Calculated properties

| Crystal | Space group | Case | Functional | Remark | Result |
|---|---|---|---|---|---|
| tetragonal Cd5SSe4 | No. 82 | V(Cd)^{0} center (next to 1 S and 3 Se), 30 atoms per supercell, pure elements as reference | r²SCAN | - | defect formation energy 4.06 eV |
| trigonal Pt2SnTiS8 | No. 156 | - | HSEsol | - | computed largest eigenvalue gap in the neighborhood of the Fermi level 0.650 eV; computed HOMO-LUMO energy gap ΔEHL 0.650 eV |
| orthorhombic Ti5Zr5Ge6 | No. 38 | - | r²SCAN | - | cell length a 5.365 Å; unit-cell parameter b 13.45 Å; cell parameter along the c axis 7.890 Å |
| monoclinic SnGe3Si6 | No. 8 | V(Si)^{0} center (site 5 of 6), 30 atoms per supercell, pure elements as reference | WC | doubtful: it includes the strain energy of another functional's geometry | defect formation energy 1.78 eV |